Calculated properties

We ran PBE+D3(BJ) on AgAuSe (Fddd) and found that its energy of formation is 0.07 eV/atom. We ran PBE on NaBaTiBiO6 (F-43m, no. 216) and found that its bulk modulus is 134 GPa. When Ge3Si3N8 (C2) (-1% uniaxial strain along [100]) is calculated with HSE06@PBE, the computed band gap is 4.24 eV. We ran PBE on NaCaAsO4 (Pnma) (+1.5% biaxial strain in the (001) plane) and found that its energy relative to the unstrained cell is 2.363 meV/atom and its mean in-plane stress, positive in tension is 1.643 GPa. When GaAlN2 (P3m1, no. 156) (ordered, space group P3m1, 33% unlike pairs) is calculated with PBEsol+D3 (remark: doubtful: it includes the strain energy of another functional's geometry), the energy of formation is -1.03 eV/atom. We ran HSE06@PBE on zinc-blende AlAs (F-43m) (-1.5% uniaxial strain along [111]) and found that its computed band gap is 1.97 eV. Experimentally, unstrained AlAs (zincblende, F-43m) has a band gap of 2.15 eV (300 K, indirect). We ran PBE on Fe2Ni (I4/mmm, no. 139) and found that its net moment is 1.89 μB/atom. When Mo3Si5C8 (P3m1) is calculated with LDA, the volume is 11.0 Å³/atom.